Experiment gives CoLaO3 (perovskite, R-3c) a density of 7.3 g/cm³ (from unit-cell volume). CoLaO3 (space group P63/mmc, No. 194) (NSP calculation) was studied in r²SCAN, where its D_calc equals 7.33 g/cm³ and its atomization energy per atom equals 5.96 eV per atom.
C7Pa2Sc6 (space group C2/m, No. 12) was studied in r²SCAN, where its D_calc equals 5.96 g/cm³, its ΔE vs. competing phases equals 22 meV/atom, its atomization energy per atom equals 6.62 eV per atom and its total DOS at the Fermi energy equals 0.72 per eV per atom.
Experimentally, MgTe (phase not stated) has a cohesive energy of 2.86 eV per atom (heats of formation). Experimentally, MgTe (wurtzite, P63mc) has a density of 3.85 g/cm³. Within r²SCAN, MgTe (space group Pnnm) is found to have a D_calc of 3.63 g/cm³ and an atomization energy per atom of 3.02 eV per atom.
As2MgO5 (space group P-1, No. 2) was studied in r²SCAN, where its D_calc equals 3.32 g/cm³, its ΔE vs. competing phases equals 15 meV/atom and its atomization energy per atom equals 4.49 eV per atom.
Mn4N3 (space group I4/mmm, No. 139) was studied in r²SCAN, where its D_calc equals 6.14 g/cm³, its ΔE vs. competing phases equals 27 meV/atom, its atomization energy per atom equals 4.46 eV per atom and its total DOS at the Fermi energy equals 0.34 per eV per atom.
When Cl6Rb2Zr (Fm-3m) is measured, the density is 2.94 g/cm³ (298 K). K2PtCl6-type Cl6Rb2Zr was studied in r2SCAN+rVV10, where its D_calc equals 3.10 g/cm³, its ΔE vs. competing phases equals -134 meV/atom and its atomization energy per atom equals 4.05 eV per atom.
As measured, Ge2W (MoSi2 type, I4/mmm) has a density of 12.1 g/cm³ (X-ray density, Ge-rich limit of homogeneity range, X-ray powder diffraction). Ge2W (space group Pnma, No. 62) was studied in r²SCAN, where its D_calc equals 11.57 g/cm³, its ΔE vs. competing phases equals 71 meV/atom, its atomization energy per atom equals 5.17 eV per atom and its total DOS at the Fermi energy equals 0.11 per eV per atom.
As2KSi6TaTi3 (space group Amm2, No. 38) was studied in r²SCAN, where its D_calc equals 5.13 g/cm³, its atomization energy per atom equals 4.93 eV per atom and its total DOS at the Fermi energy equals 0.271 per eV per atom.
Within r²SCAN, Bi8Rh5 (space group P-1, No. 2) is found to have a D_calc of 11.50 g/cm³, a ΔE vs. competing phases of 30 meV/atom, an atomization energy per atom of 3.68 eV per atom and a total DOS at the Fermi energy of 0.46 per eV per atom.
Within r2SCAN+rVV10, LiIn5Se8 (space group Pmma) is found to have a D_calc of 5.56 g/cm³ and an atomization energy per atom of 3.39 eV per atom.
Within r²SCAN, AsNbO5 (space group P212121, No. 19) is found to have a D_calc of 3.75 g/cm³, a ΔE vs. competing phases of 12 meV/atom and an atomization energy per atom of 5.46 eV per atom.
F4In2O2 (space group C2/m, No. 12) was studied in r2SCAN+rVV10, where its D_calc equals 5.31 g/cm³, its ΔE vs. competing phases equals 205 meV/atom and its atomization energy per atom equals 3.91 eV per atom.